{"formula": "reaction Ru(C2H5)Cp(CO)2* + O* → Ru(C2H5)Cp(CO)* + CO2* on Ru(0001) precovered with 5.0 O per nm²", "case": "surface cell area 1.59 nm²", "xc": "harmonic transition-state theory on r2SCAN+rVV10//rev-vdW-DF2", "remark": "the same calculation in rev-vdW-DF2 missed its lab check on clean surfaces' barriers; the barrier may be too low, as DFT didn't follow the whole path; DFT didn't follow the whole path; may be too fast, as any rise to the separated fragments isn't counted", "lg(kf/s⁻¹) at 200 °C, site-normalised, unit coverages": -3.3, "lg(kf/s⁻¹) at 300 °C, site-normalised, unit coverages": -0.6, "lg(kf/s⁻¹) at 400 °C, site-normalised, unit coverages": 1.3}